[a collision-limit estimate on CCSD(T)//PBE0-D3(BJ)] gas-phase reaction In(CF3)Cl2 → In(CF3)Cl + Cl (remark: not checked against measurements): log10 k∞ (s⁻¹), upper bound, 200 °C = -22.6, log10 k∞ (s⁻¹), upper bound, 300 °C = -15.6, log10 k∞ (s⁻¹), upper bound, 400 °C = -10.7
[a collision-limit estimate on r2SCAN-D4//PBE0-D3(BJ)] the gas-phase reaction TaCl3(NMe2)2 → TaCl3(NMe2) + NMe2 (remark: not checked against measurements): log10 k∞ (s⁻¹), upper bound, 400 °C = -2.3
[a collision-limit estimate on CCSD(T)//PBE0-D3(BJ)] the gas-phase reaction Co(OAc)3 → Co(OAc)2 + OAc (remark: not checked against measurements; the program warned about an electronic state): log10 k∞ (s⁻¹), upper bound, 200 °C = -4.1, log10 k∞ (s⁻¹), upper bound, 300 °C = 0.4, log10 k∞ (s⁻¹), upper bound, 400 °C = 3.5
[a collision-limit estimate on CCSD(T)//PBE0-D3(BJ)] the gas-phase reaction ZrEt(OMe)3 → Zr(OMe)3 + Et (remark: not checked against measurements): log10 k∞ (s⁻¹), upper bound, 400 °C = -1.6
[a collision-limit estimate on ωB97M(2)//PBE0-D3(BJ)] the gas-phase reaction LaCp2(OtBu) → LaCp2 + OtBu (remark: not checked against measurements): log10 k∞ (s⁻¹), upper bound, 200 °C = -33.9, log10 k∞ (s⁻¹), upper bound, 300 °C = -24.6, log10 k∞ (s⁻¹), upper bound, 400 °C = -18.0
[a collision-limit estimate on CCSD(T)//PBE0-D3(BJ)] gas-phase reaction SnCpMe3 → SnMe3 + Cp (remark: not checked against measurements): log10 k∞ (s⁻¹), upper bound, 400 °C = 0.3
[a collision-limit estimate on CCSD(T)//PBE0-D3(BJ)] gas-phase reaction Hf(OMe)4 → Hf(OMe)3 + OMe (remark: not checked against measurements): log10 k∞ (s⁻¹), upper bound, 200 °C = -34.7, log10 k∞ (s⁻¹), upper bound, 300 °C = -25.1, log10 k∞ (s⁻¹), upper bound, 400 °C = -18.3
[a collision-limit estimate on ωB97M(2)//PBE0-D3(BJ)] gas-phase reaction Hf(NCO)(OMe)3 → Hf(OMe)3 + NCO (remark: not checked against measurements): log10 k∞ (s⁻¹), upper bound, 200 °C = -38.9, log10 k∞ (s⁻¹), upper bound, 300 °C = -28.7, log10 k∞ (s⁻¹), upper bound, 400 °C = -21.5
[a collision-limit estimate on CCSD(T)//PBE0-D3(BJ)] the gas-phase reaction Ti(iBu)(OMe)3 → Ti(OMe)3 + iBu (remark: not checked against measurements): log10 k∞ (s⁻¹), upper bound, 200 °C = -5.2, log10 k∞ (s⁻¹), upper bound, 300 °C = -0.6, log10 k∞ (s⁻¹), upper bound, 400 °C = 2.6
[a collision-limit estimate on ωB97M-V//PBE0-D3(BJ)] gas-phase reaction WCl5(NH3) → WCl5 + NH3 (remark: not checked against measurements; spin-orbit coupling is treated only roughly): log10 k∞ (s⁻¹), upper bound, 200 °C = 4.9, log10 k∞ (s⁻¹), upper bound, 300 °C = 7.0, log10 k∞ (s⁻¹), upper bound, 400 °C = 8.5
[a collision-limit estimate on PBE0-D3(BJ)] the gas-phase reaction Ti(hmds)(OMe)3 → Ti(OMe)3 + hmds, hmds: bis(trimethylsilyl)amido (remark: not checked against measurements): log10 k∞ (s⁻¹), upper bound, 200 °C = -18.0, log10 k∞ (s⁻¹), upper bound, 300 °C = -11.1, log10 k∞ (s⁻¹), upper bound, 400 °C = -6.2
[a collision-limit estimate on CCSD(T)//PBE0-D3(BJ)] the gas-phase reaction Cu(nacnac) → Cu + nacnac, nacnac: N,N'-dimethyl-2,4-pentanediiminato (remark: not checked against measurements; the program warned about an electronic state): log10 k∞ (s⁻¹), upper bound, 200 °C = -23.8, log10 k∞ (s⁻¹), upper bound, 300 °C = -16.5, log10 k∞ (s⁻¹), upper bound, 400 °C = -11.4
[a collision-limit estimate on r2SCAN-D4//PBE0-D3(BJ)] gas-phase reaction [Zn(OMe)2]2 → 2 Zn(OMe)2 (remark: not checked against measurements): log10 k∞ (s⁻¹), upper bound, 200 °C = 0.8, log10 k∞ (s⁻¹), upper bound, 300 °C = 4.0, log10 k∞ (s⁻¹), upper bound, 400 °C = 6.2
[a collision-limit estimate on ωB97M(2)//PBE0-D3(BJ)] the gas-phase reaction WOCl4(AsH3) → WOCl4 + AsH3 (remark: not checked against measurements): log10 k∞ (s⁻¹), upper bound, 200 °C = 12.8
[a collision-limit estimate on r2SCAN-D4//PBE0-D3(BJ)] gas-phase reaction NiCl2(NCMe) → NiCl2 + MeCN, NCMe: acetonitrile (remark: not checked against measurements): log10 k∞ (s⁻¹), upper bound, 200 °C = 5.8, log10 k∞ (s⁻¹), upper bound, 300 °C = 7.5, log10 k∞ (s⁻¹), upper bound, 400 °C = 8.8
[a collision-limit estimate on ωB97M(2)//PBE0-D3(BJ)] gas-phase reaction AlMe2(SiH3) → AlMe2 + SiH3 (remark: not checked against measurements): log10 k∞ (s⁻¹), upper bound, 200 °C = -15.1, log10 k∞ (s⁻¹), upper bound, 300 °C = -9.4, log10 k∞ (s⁻¹), upper bound, 400 °C = -5.5